DFT results

We ran HSE06 on the RuFeIr4(110) surface [#47] (6.5 Å thin film) (remark: doubtful) and found that its work function is 5.17 eV. We ran r²SCAN+rVV10+SOC on the (100) surface of AuAg2In [I-4m2] (6.3 Å film) (remark: doubtful: it includes the strain energy of another functional's geometry) and found that its surface energy γ is 1.17 J m-2. We ran PET-MAD-S 1.6 (machine-learned potential) on Ag5Cu4 [P31m] and found that its V/N is 14.9 Å3/atom. When a neutral Mg-on-Zn antisite (site 1 of 4) in Mg2CdZn4O7 [R3m] (42-atom cell, from the pure elements) is calculated with MACE-MPA-0 (machine-learned potential), the formation energy is -2.45 eV. When Ga2AlAs3 [#20] is calculated with HSE06, the calculated largest Eg near the Fermi energy is 1.829 eV and the calculated occupied-unoccupied gap is 1.829 eV. When Hf4Ta4Te3Se [#107] is calculated with r²SCAN-L (remark: doubtful: it includes the strain energy of another functional's geometry), the ΔHf is -0.55 eV atom⁻¹. We ran SOGGA11 on a substitutional Ta impurity at the Ga site in zinc blende gallium monoarsenide (on 1 of 16 sublattice sites) (remark: doubtful: the moment doesn't fit the electron count, so bands are partly filled on this k-mesh) and found that its total magnetic moment per cell is 1.844 Bohr magnetons and its maximum site-projected spin moment is 0.819 Bohr magnetons. When SrPtPoO6 [#149] is calculated with r2SCAN, the ΔHf is -1.37 eV atom⁻¹. When digallium pentatelluride [#12] is calculated with r²SCAN+D3(BJ), the V/N is 32.1 Å3/atom. When a neutral Bi monovacancy in Zr4Bi3 [#220] (28-atom cell, Zr-rich growth conditions) is calculated with PBEsol, the formation energy is 1.08 eV. When ZrNH [#129] is calculated with PBEsol, the V/N is 11.4 Å3/atom. When the (100) surface of SrMgPt2Zn [I-4m2] (4.2 Å film) is calculated with r2SCAN, the average distance from each atom to its closest neighbor is 2.620 Å, the slab thickness between the outermost nuclei is 3.002 Å and the shortest interatomic distance d_min is 2.465 Å. We ran r²SCAN+D4 on Ga3Al2N4P [Cm] and found that its calculated largest Eg near the Fermi energy is 0.730 eV and its calculated occupied-unoccupied gap is 0.730 eV. When Te substituting for B in zinc-blende BP [F-43m] (1 in 27) is calculated with r²SCAN+rVV10, the substitution energy is 8.13 eV. We ran PBEsol on AlIn2Si3C3N3 [#157] and found that its CBM effective mass is 0.28 m0. We ran r2SCAN on the WRuGe2(110) surface [#225] (8.6 Å thin film) and found that its mean density of states in a window of roughly ±0.2 eV centred on EF is 0.800 states/eV per atom. We ran r2SCAN on the Ba8AuIn2(001) surface [#12] (7.6 Å thin film) and found that its surface energy γ is 0.48 J m-2. We ran HSEsol on Rh5NiIn6 [P2/m] and found that its calculated band-gap energy is 0.00 eV. We ran HSE06+D3 on ordered TiSe0.5S2.5 [#6] and found that its calculated band-gap energy is 1.09 eV. We ran r²SCAN+D3(BJ) on a freestanding sheet of ordered SnS1.5Se0.5 [#2] (2 monolayers) and found that its EA is 5.35 eV. We ran SOGGA11 on a neutral As monovacancy (7-fold site) in Ba2Cd2As3 [#12] (cell size N_atoms = 42) (remark: doubtful: the moment doesn't fit the electron count, so bands are partly filled on this k-mesh) and found that its total magnetic moment per cell is 0.532 Bohr magnetons and its maximum site-projected spin moment is 0.014 Bohr magnetons. When a substitutional Ga impurity at the Si site (site 3 of 5) in Sn6GeSi5 [#6] (on 1 of 10 sublattice sites) is calculated with LDA (remark: doubtful: it includes the strain energy of another functional's geometry), the substitution energy is -0.07 eV. When P substituting for As in Ba2As [I4/mmm] (1 in 10) is calculated with r2SCAN, the mean density of states in a window of roughly ±0.4 eV centred on EF is 0.526 states/eV per atom. When Sb2STe2 [P2/m] is calculated with PET-OMAD-S+D3(BJ) (machine-learned potential), the V/N is 27.2 Å3/atom. When Zr6NO [R-3] is calculated with r²SCAN+rVV10, the mean density of states in a window of roughly ±0.4 eV centred on EF is 0.631 states/eV per atom. When the ordered InP0.8As0.2(100) surface [#82] (18.7 Å thin film) is calculated with HSE06, the calculated band-gap energy is 1.47 eV. We ran PBEsol+D3 on the (010) surface of MgCdZnSe3 [Imm2] (4.2 Å film) and found that its ionization potential is 5.98 eV. When the (110) surface of B2 RhGa [Pm-3m] (6.4 Å film) is calculated with r2SCAN, the surface energy γ is 1.42 J m-2. We ran PBEsol on a neutral I monovacancy in Ac3O4I [#123] (cell size N_atoms = 32) and found that its calculated occupied-unoccupied gap is 0.000 eV. When Ti substituting for Al (site 3 of 7) in GaAl7Sb8 [P3m1] (1 in 21) is calculated with LDA, the total magnetic moment per cell is 1 Bohr magnetons and the maximum site-projected spin moment is 1.088 Bohr magnetons. When a neutral Bi antisite on the Pd site (site 1 of 4) in HfPd9Bi2 [#123] (cell size N_atoms = 24) is calculated with r2SCAN (remark: doubtful: the cell, or its vacuum, may be too small for this result), the average outward displacement of the defect's nearest neighbors is 0.042 Å and the maximum change in position of a host atom is 0.063 Å. We ran PBEsol on a neutral Rh monovacancy (site 2 of 3) in La2Rh4GaSn3 [#115] (cell size N_atoms = 30) and found that its mean density of states in a window of roughly ±0.4 eV centred on EF is 0.652 states/eV per atom.